Q: What does r2SCAN give for TiSe (space group P6$_3$/mmc)?
A: The bulk modulus is 120 GPa.

Task: estimate the r2SCAN result for AlLi$_2$Na$_3$KAs$_3$ (space group P$\bar{1}$).
Answer: bulk modulus 24 GPa

Task: estimate the r2SCAN result for Li4Au2InSn (space group I-42d).
Answer: bulk modulus 63 GPa

Q: What does r2SCAN give for TiCo$_2$O$_6$ (space group P2$_1$/c)?
A: The bulk modulus is 249 GPa.

Q: What does r²SCAN+rVV10 give for HfPbS$_3$ (space group Cmcm)?
A: The bulk modulus is 63 GPa.

Q: What does r²SCAN+rVV10 give for Hf2VB6 (space group P6/mmm)?
A: The bulk modulus is 269 GPa.

Q: What does r2SCAN give for Be$_3$NiMoTa (space group R3m)?
A: The bulk modulus is 204 GPa.

Q: What does r²SCAN+rVV10 give for Tm3S4 (space group Cmmm)?
A: The bulk modulus is 78 GPa.

Task: estimate the r²SCAN+rVV10 result for In2SnTa2O6 (space group C2/m).
Answer: bulk modulus 90 GPa

Task: estimate the r2SCAN result for Sn$_2$HfO$_6$ (space group Pnnm).
Answer: bulk modulus 214 GPa

Q: What does r2SCAN give for GaZn$_3$Mg$_6$ (space group P6$_3$mc)?
A: The bulk modulus is 53 GPa.

Task: estimate the r2SCAN result for Pa2Fe3Co (space group Pmna).
Answer: bulk modulus 133 GPa